Computed values

r²SCAN+U predicts that a disordered solid solution of LaV0.5Pd0.5O3 (space group Pnma) has a ΔH_f of -2.78 eV/atom.
r2SCAN meta-GGA gives ZrTa2N (space group P4/nmm) a ΔH_f of -0.94 eV/atom.
r2SCAN meta-GGA gives a random alloy of CuAl0.375Ga0.625Se2 (space group I-42d) a ΔH_f of -0.64 eV/atom.
r2SCAN meta-GGA predicts that Sr2Ca2P2O (space group I4/mmm) has a ΔH_f of -1.93 eV/atom.
r2SCAN meta-GGA predicts that a random alloy of Ba2V0.5As1.5O7 (space group P-1) has a ΔH_f of -2.47 eV/atom.
r2SCAN meta-GGA predicts that a disordered solid solution of YMgZn (Zn fraction 0.267) (space group Pm-3m) has a ΔH_f of -0.17 eV/atom.
r2SCAN meta-GGA predicts that a disordered solid solution of CoIrAl9 (space group P2_1/c) has a ΔH_f of -0.41 eV/atom.
r²SCAN+rVV10 gives Br2Cl6Os (space group P2_1/c) a ΔH_f of -0.43 eV/atom.
r²SCAN+rVV10 gives a disordered solid solution of Zr(Se0.924O0.076)2 (space group P-3m1) a ΔH_f of -1.70 eV/atom.
r2SCAN meta-GGA predicts that Ca2CuFeO3Se (space group P4/nmm) has a ΔH_f of -2.07 eV/atom.
r2SCAN meta-GGA predicts that a random alloy of SrAg0.75Cu0.25As (space group P63/mmc) has a ΔH_f of -0.92 eV/atom.
r²SCAN+U predicts that a disordered solid solution of YV0.875Al0.125O3 (space group Pnma) has a ΔH_f of -3.34 eV/atom.